SrSc7As4S4 (Pmmm) by r2SCAN => magnetic moment per atom 0.00 Bohr magnetons per atom
Ho3Cu3AlSi2 (Pnma) by r2SCAN => D_calc 7.91 g/cm^3, decomposition energy (negative if stable) 38 meV per atom, electronic density of states at the Fermi level N(E_F) 0.34 per eV per atom
Sc4Os3In (Cmmm) by r2SCAN => bulk modulus B 144 GPa
lutetium aluminum garnet (Lu3Al5O12) by r2SCAN, with faces that a learned potential relaxed and DFT didn't => E_f (5 nm NP, from slabs relaxed by MLIP, not DFT) -3.384 eV per atom